Calculated properties

PET-OMat-S (machine-learned potential) gives Be4CsP3 [P4/mmm] (at 16 GPa) a mean atomic volume of 14.0 Å³ per atom.

DFT-PBEsol gives GaCd2NaSe2S2 [Fmm2] a harmonic mean of the directional hole effective masses of 0.365 m_e, a polycrystalline shear modulus in the Voigt-Reuss-Hill approximation of 13.67 GPa, a Young's modulus E in the Hill approximation of 37.20 GPa, a maximum zone-centre phonon frequency ω_max of the modelled cell of 337.9 1/cm, a mixing energy relative to NaCd2GaS4 and NaCd2GaSe4 in the I-42m structure of 3.532 meV per atom and a νH of 0.361.

MACE-MPA-0 (machine-learned potential) gives Ag3PdLa4 [P4/mmm] a compression modulus of 50 GPa.

DFT-PBEsol gives AlGaInN3 [P3m1] (under uniaxial strain of -1% in the [0001] direction) a computed electronic band gap of 0.88 eV.

DFT (LDA) predicts that CuIrMoW [Pmmm] has a computed electronic band gap of 0.00 eV.

DFT-PBEsol predicts that Tl2CdZnF6 [P4/mmm] (at 2 GPa) has a mean atomic volume of 15.1 Å³ per atom.

DFT-r2SCAN predicts that BaSr3Cu4Sb4 [C2/m] has a density of electronic states g(E) within roughly 0.4 eV on either side of the Fermi level of 0.162 states/eV per atom.

DFT-PBEsol predicts that ZrNiCu2O4 [P2/m] (remark: without LO-TO splitting) has a highest phonon wavenumber at q = 0 (without LO–TO splitting) of 693 1/cm.

SCAN predicts that W2TiN3 [R32] has a density of electronic states g(E) within roughly 0.4 eV on either side of the Fermi level of 0.321 states/eV per atom.

DFT-PBEsol predicts that In2ScYN4 [R3m] (under uniaxial strain of -1% in the [0001] direction) has an a-axis lattice constant of 3.321 Å, a c lattice constant of 31.60 Å, a mass density of 6.926 g cm⁻³, a nearest-neighbor distance averaged over all atoms of 2.305 Å, a shortest Sc nearest-neighbour distance of 2.247 Å and a first-shell Sc bond distance (max.) of 2.305 Å.

HSEsol gives AuLi2Cl [Fm-3m] a computed electronic band gap of 1.09 eV.

DFT-HSE06 predicts that Al3Ga2S8 [C2/m] has a density of electronic states g(E) within roughly 0.4 eV on either side of the Fermi level of 0.228 states/eV per atom.

DFT-HSE06 predicts that In2Al [C2/m] has a mean atomic volume of 23.4 Å³ per atom.

EAM (force field) gives AlNi5 [Cmmm] (under uniaxial strain of -3% in the [001] direction) (remark: without LO-TO splitting) a highest phonon wavenumber at q = 0 (without LO–TO splitting) of 365 1/cm.

As measured, YB2 (P6/mmm) has a resistivity of 39 μΩ cm (298 K). DFT-r2SCAN gives AlB2-type YB2 [P6/mmm] an intrinsic resistivity at 300 K of 14.5 μΩ cm.

r2SCAN+SOC predicts that InV6Sb [Pm-3] has a formation energy of -0.09 eV/atom.

DFT-r2SCAN predicts that K2SeI4 [I4/mmm] (under +1.12% shear between [001] and [110]) has a strain energy per atom of 0.062 meV per atom and a shear stress of 0.041 GPa.

DFT-HSE06 gives Cu2AgRu3 [P4/mmm] a formation energy of 0.57 eV/atom.

rev-vdW-DF2 gives PbGeSnSSe2 [Amm2] (remark: doubtful: the cell and its end members may not have kept one structure) a mixing energy relative to Pb2SnSSe2 and Ge2SnSSe2 in the I4mm structure of 18.87 meV per atom.

LDA (VWN) gives BeLiP [P4/nmm] (under uniaxial strain of -0.75% in the [001] direction) an electron effective mass m* of 0.32 m_e.

DFT-PBEsol predicts that B4N2PAs [P3m1] has an elastic constant C33 of 620.0 GPa, an elastic constant C44 of 150.6 GPa, a νH of 0.201, an empirically estimated Vickers hardness of 22.94 GPa, a longitudinal wave velocity of the polycrystalline aggregate of 10.02 km s⁻¹ and a polycrystalline shear wave velocity of 6.134 km s⁻¹.

DFT-r2SCAN predicts that NiZrHfS4 [Cm] has a computed electronic band gap of 0.22 eV.

DFT-PBEsol gives BiCa4S2I [I4/mmm] a lowest Γ-point phonon frequency excluding acoustic modes (imaginary reported as negative) of 18.68 1/cm.

LMBJ gives Na2SnGeCl6 [R3] a computed electronic band gap of 4.68 eV.